Hf1 Sc3 Zn4 (space group #123) was studied in MACE-MPA-0 (machine-learned potential) (remark: without LO-TO splitting), where its ω_max(Γ) equals 188 cm⁻¹. Within r2SCAN+D3(BJ), Hf1 Mo1 S2 Te2 (space group #156) is found to have a volumetric mass density of 6.989 g/cc, an average distance from each atom to its closest neighbor of 2.587 angstrom, an a of 3.516 angstrom, a c-axis lattice parameter of 13.18 angstrom and a ⟨d⟩ from the Hf site to its 3 NNs of 2.488 angstrom. Within r²SCAN, Cs1 K2 O2 Rh1 (space group #139) (ε_biax = +3% in the (001) plane) is found to have a largest local spin magnetic moment μ_spin of 1.399 Bohr magnetons, an E(ε) − E(0) of 5.981 meV per atom and an average in-plane stress (σxx + σyy)/2 (tensile > 0) of 1.426 GPa. Within SCAN0, Ge2 In2 O5 (space group #164) is found to have a computed min. direct gap of 2.017 eV and a median energy of optical transitions of 6.400 eV. Within r²SCAN, Ag1 Al6 Cu3 (space group #156) is found to have a volumetric mass density of 5.002 g/cc, an average distance from each atom to its closest neighbor of 2.476 angstrom, an a of 4.154 angstrom, a c-axis lattice parameter of 10.22 angstrom and a ⟨d⟩ from the Ag site to its 11 NNs of 2.720 angstrom. In2GaSb3 (space group C2/m) (Immm order) was studied in r²SCAN, where its electronic DOS in a window of about ±0.4 eV centered on the Fermi energy equals 0.551 states/eV per atom. Within PBEsol, Mo3 Ni2 O8 (space group #186) (ε_biax = +2% in the (0001) plane) (remark: doubtful: this method may have relaxed the cell to another structure than the given one) is found to have a volume of 11.2 Å^3/atom. Within SOGGA, Ga2 Mn1 Se4 (space group #82) (↑↓↑↓ spin order) is found to have a net magnetization of 0.00 μ_B/atom.